LAK on r2SCAN geometries run on amorphous InGaZnO4 of low density (5.53 g/cm³), Zn atom (bonded to 4 O; 3.67 Å from the defect) at an O vacancy (charge 0; the missing O was bonded to 1 In and 2 Ga; nearest metals Ga at 1.6 Å, In at 1.7 Å, Ga at 2.5 Å, Zn at 3.0 Å and Ga at 3.5 Å) (remark: such values missed their lab check; a learned potential made the glass) finished: ⁶⁷Zn C_Q = -15.1 MHz